DFT results

the aqueous equilibrium [Co(CH2N5)(H2O)5]⁺ ⇌ [Co(CH2N5)(OH)(H2O)3] + H2O + H⁺, ligand, in any protonation state: 5-aminotetrazolate
functional: ωB97M-V/SMD//B3LYP-D4 with 12 explicit outer waters
remark: this method missed its lab check; the method's mean absolute error on like measurements is 1.6 log units
acid dissociation exponent at 25 °C: 12.5
ΔG° of reaction at 25 °C: 71.2 kJ/mol

amorphous InGaZnO4 (cooled at 270 K/ps), Zn atom (neighbours O at 1.91, 1.99 and 2.03 Å; H at 1.69 Å; nearest metal In at 3.05 Å; 1.69 Å from the defect) at an O vacancy holding two H (charge +2; as one H on metal and a hydroxyl; the missing O was bonded to 1 In, 1 Ga and 2 Zn; nearest metals Ga at 1.8 Å, Zn at 2.1 Å, In at 2.3 Å, Zn at 2.5 Å and Zn at 3.3 Å)
functional: r2SCAN ΔSCF
remark: not checked against measurements; a learned potential made the glass; without the cell's charged background, about 0.2 eV higher per unit of positive charge
zinc 2p core-level binding energy minus its mean value in the film without defects: 0.31 eV

short-circuited Pt/PbTiO3/Pt heterostructure (tetragonal P4mm film, all layers (001)-oriented), 17 cation planes thick, ending in PbO, fcc Pt strained to fit the film, abrupt single-domain model, with Ca in place of all the outermost cations at its top interface, polarized away from the top interface
functional: r2SCAN+rVV10
remark: the same calculation in HSE06 missed its lab check
Φ_n (P pointing away from the interface): 1.59 eV
electron injection barrier at the electrode to which the polarization points: 1.02 eV
depth of the valence-band maximum below the electrode Fermi level (P away from the interface): 0.42 eV
p-type Schottky barrier with polarisation pointing towards the interface: 1.00 eV

adsorbate-free Ir (111) facet, C atom (in C9H17N2Zr; bonded to H, 2 C and Zr; one of 5 alike) of reacted ZrCp(NMe2)3 (split into C9H17N2Zr (on Ir) and C2H6N (on Ir)), surface coverage 0.98 nm⁻²
functional: PBEsol ΔSCF on r2SCAN+rVV10 geometries
remark: not checked against measurements; other products may be lower; a charge-transfer final state, so the main line may lie higher
core-level C 1s binding-energy shift (relative to C bonded to H, 2 C and Zr in gaseous ZrCp(NMe2)3, after adding the adsorbate-free surface's work function): 0.46 eV

aqueous oxidation of the Si-Si bond of Si(OH)-Si under the dimer of a nine-atom cage cut from Si(100) and capped with H (a cluster model of silicon) by H2O2, explicit solvation by 3 extra waters, 1 molar etchant, oxidation in more than one elementary step
functional: r2SCAN-D4/SMD//B3LYP-D4
remark: this method missed its lab check
effective activation Gibbs energy at 25 °C (maximum rise above the lowest preceding minimum, reactants included): 60.6 kJ/mol
base-10 logarithm of the per-bond Eyring rate in s⁻¹ at 25 °C and an etchant concentration of 1 mol L⁻¹: 2.2

cyclic surface species cyclo[CH(SiI2)CHCHCHCH] on the mixed nickel/silicon-terminated NiSi(111) face
functional: RPBE//rev-vdW-DF2
remark: the same calculation in rev-vdW-DF2 missed its lab check
formation energy w.r.t. HI(g) + SiH4(g) + CH4(g) + H2(g): 4.58 eV

adsorbate-free Ru (0001) facet, Hf atom (bonded to 12 C) of intact adsorbed HfCp2Me2, surface coverage 0.99 nm⁻²
functional: RPBE ΔSCF on r2SCAN+rVV10 geometries
remark: its lab check passed, but had no case like this; its calibration, in a metal, may not carry over; at best metastable, as a reacted form is lower; a charge-transfer final state, so the main line may lie higher; less sure for a transition metal in a compound
Hf 4f7/2 core-level binding energy relative to E_F (calibrated against one experimental peak): 15.68 eV

SrNi5P3 (Cmcm), geometry optimized at the r²SCAN level, axis convention a < c < b
functional: HSE06
Sharvin conductance per unit area through the (001) plane: 0.303 ×10¹⁵ S/m²
Sharvin conductance per unit area through the (100) plane: 0.394 ×10¹⁵ S/m²
Sharvin conductance per unit area through the (010) plane: 0.251 ×10¹⁵ S/m²
Sharvin conductance per unit area through the (110) plane: 0.389 ×10¹⁵ S/m²
Sharvin conductance per unit area through the (101) plane: 0.399 ×10¹⁵ S/m²
Sharvin conductance per unit area through the (011) plane: 0.291 ×10¹⁵ S/m²

a-SiO2 (4.1 OH/nm²), C atom (in a molecule with no bond to the surface; bonded to O and Ru; C-O 1.14 Å, C-Ru 1.93 Å; one of 2 alike) of intact adsorbed tricarbonyl(1,3-cyclohexadiene)ruthenium, surface coverage 0.69 nm⁻²
functional: PBEsol ΔSCF on r2SCAN+rVV10 geometries
remark: not checked against measurements; one small patch, and a learned potential made the glass; the surface is metastable, as it has a lower form
core-level C 1s binding-energy shift (relative to C bonded to O and Ru in gaseous Ru(chd)(CO)3): -0.32 eV

4H-SiC (P63mc), interstitial Si, net spin 1 μB at charge -1 and 0 μB at charge -2
functional: DD-r2SCAN
remark: one charge is never the lowest (negative U); such values missed their lab check
vertical defect-to-conduction-band transition energy, initial charge -2: 0.98 eV
vertical PL energy, valence band hole captured by the defect at q = -2: 2.52 eV

elementary step N2H4* → 2NH2* on the Rh(211) surface
functional: optB88-vdW//rev-vdW-DF2
remark: the same calculation in rev-vdW-DF2 missed its lab check
reaction barrier measured from the adsorbed reactant: 0.32 eV
transition-state energy referenced to the vapor-phase reactant: -1.44 eV

MgO (Fm-3m), interstitial P, with the pure elements as reservoirs
functional: rev-vdW-DF2 with HSE06 band edges
remark: a lower state may be missing; an unsure finite-size correction; not checked against measurements
defect formation energy at mid-gap: 9.15 eV
q minimizing the formation energy E_f(q) at E_F = E_g/2 above the VBM: 3 e

one Al adatom on bare c-TaN(100) (distorted)
functional: transition-state theory on RPBE with rev-vdW-DF2's prefactor
remark: the same calculation in r2SCAN+rVV10 missed its lab check on barriers; a soft, vacancy-free slab, unlike the real crystal
single-path hopping rate in the most favourable direction at 25 °C: 17 s⁻¹
single-path hopping rate in the most favourable direction at 100 °C: 3200 s⁻¹
single-path hopping rate in the most favourable direction at 250 °C: 1.3e+06 s⁻¹
single-path hopping rate in the most favourable direction at 400 °C: 3.5e+07 s⁻¹

rutile SnO2 (P4_2/mnm), In incorporated on the Sn sublattice, charge state -1, free-carrier scattering neglected, defect concentration 1 × 10²⁰ cm⁻³, directionally averaged
functional: PBEsol (partly with r2SCAN force constants) + T-matrix and Boltzmann transport
remark: the same calculation in r2SCAN missed its lab check on dopants that give free carriers; the defect's scattering is probably a little low
lattice thermal conductivity at room temperature with defect scattering from force-constant changes only: 35.9 W/(m·K)

polar orthorhombic (Pca21) HfO2 with Ca on 3.12% of the cation sites and compensating vacancies on 1.56% of the O sites, (111) film, in-plane biaxial strain -1%, a single quasi-random Hf31CaO63 configuration
functional: LDA
remark: not checked against measurements
direction-averaged clamped-strain static permittivity: 20.5
out-of-plane static dielectric constant at fixed strain: 21.5
average high-frequency dielectric constant ε_∞: 5.10
clamped static relative permittivity along a (long axis): 18.4
static dielectric tensor component ε_22 at constant strain: 22.1
ε_c at fixed strain (static, polar axis): 21.1

O vacancy with extra NH, near the a-SiO2/a-InGaZnO4 interface, 0.8 Å from interface 1 on the amorphous InGaZnO4 side
functional: r2SCAN
remark: one site in one model; a lower structure may be missing; not checked against measurements
passivation energy relative to N2 and H2 molecular reservoirs (negative = exothermic), E_F at midgap of amorphous InGaZnO4: 0.06 eV
passivation energy, NH3 in and H2 out, exothermic < 0, Fermi level at amorphous InGaZnO4 mid-gap: 1.05 eV

hydroxylated hexagonal La2O3(0001), with 10.0 OH per nm², reaction O-H* + SiMe3(NMe2) → O-SiMe3* + HNMe2 (SiMe3(NMe2) = (dimethylamino)trimethylsilane), 1.20 nm² cell
functional: r2SCAN+rVV10
remark: the slab has a lower form; the surface has many forms, and lower ones may exist
d_TS(H–N) of the bond formed in the reaction: 1.59 Å
d_TS(Si–O) of the bond formed in the reaction: 1.78 Å
O–H separation at the saddle point for the bond that breaks: 1.03 Å
Si–N separation at the saddle point for the bond that breaks: 2.08 Å
lower bound on the imaginary frequency of the transition state: 78 1/cm
ZPE(TS) − ZPE(separated reactants): 0.03 eV

Al(CH3)2Cl* + RuCl4* → Al(CH3)2Cl2* + RuCl3* on RuAl(100) (Al termination)
functional: harmonic transition-state theory on RPBE//rev-vdW-DF2
remark: a bond is so stretched that an adsorbate may be little more than its pieces; close to its periodic image, so may depend on the cell's size; further bonds break past the saddle
log10 of the reverse reaction rate per site in s⁻¹ at unit coverages and 300 °C: 1.1

Zr-doped wurtzite Al0.75Sc0.25N with Zr on 6.25% of cation sites and charge-compensating vacancies on 2.08% of cation sites, no applied stress, one SQS realization with cell contents Al32Sc12Zr3N48
functional: r2SCAN
low-frequency dielectric constant for E ⊥ c, clamped cell: 9.68
static k value along c at fixed strain: 15.19

Si-I, Cu on a lattice site, total spin moment of 0 μB in the -1 charge state and 1 μB in the -2 charge state
functional: HSE06
remark: the spin is unsure; such energies were too low in their lab check
vertical optical emission energy, conduction band to defect, charge -1 before capture: 0.08 eV
vertical defect-to-conduction-band transition energy, initial charge -2: 0.29 eV
vertical PL energy, valence band hole captured by the defect at q = -2: 0.85 eV
vertical optical ionization energy, hole to the valence band, initial charge state -1: 1.06 eV

loss of one H atom from adsorbed HCOOH to the Cu(111) surface, leaving HCOO* and H*
functional: rev-vdW-DF2
O-H separation at the saddle point for the dissociating bond: 1.53 Å
ν_imag of the transition state (magnitude, slab frozen): 904 1/cm
net Bader charge on the adsorbate in the activated complex: -0.52 e
ZPE(TS) − ZPE(reactant state): -0.20 eV

amorphous In-Ga-Zn oxide (In:Ga:Zn = 4:2:3), O atom (bonded to 3 In; to 4 In without the defect; 2.94 Å from the defect) at an O vacancy holding two H (charge +2; as one H on metal and a hydroxyl; the missing O was bonded to 3 In; nearest metals In at 2.1 Å, In at 2.5 Å, Zn at 2.8 Å, In at 2.9 Å and Zn at 3.4 Å)
functional: HSE06 on r2SCAN geometries
remark: such values missed their lab check; a learned potential made the glass; the sign means little, as η is near 1
¹⁷O quadrupolar coupling constant C_Q: -2.64 MHz

SiCl3N(CH3)2* → SiCl2N(CH3)2* + Cl* on the Si-terminated NbSi2(10-12) surface
functional: rev-vdW-DF2
remark: not checked against measurements
reaction energy E_rxn, non-interacting separate adsorbates: -1.52 eV

gas-phase reaction InH2(vinyl) → InH2 + vinyl
functional: a collision-limit estimate on PBE0-D3(BJ)
remark: not checked against measurements
upper-limit estimate of log10(k_∞ / s⁻¹) at T = 200 °C: -14.1
upper-limit estimate of log10(k_∞ / s⁻¹) at T = 300 °C: -8.5
upper-limit estimate of log10(k_∞ / s⁻¹) at T = 400 °C: -4.6